{"formula": "trigonal Al₃NiPt", "sg": "#156", "case": "(112̄0) slab, slab thickness = 8.2 Å", "xc": "r2SCAN+rVV10", "density of states within about 0.2 eV of the Fermi level [states/eV per atom]": 0.317}